Simulation summary

According to RPBE, orthorhombic VAu2 (Cmcm, No. 63) has a formation energy from the elements of -0.06 eV per atom.

According to r2SCAN+D3, tremolite (Ca2Mg5Si8O22(OH)2) has a formation energy from the elements of -3.03 eV per atom. Measurements on it find a formation enthalpy of -12314 kJ/mol (tremolite, 298 K, assessed database value).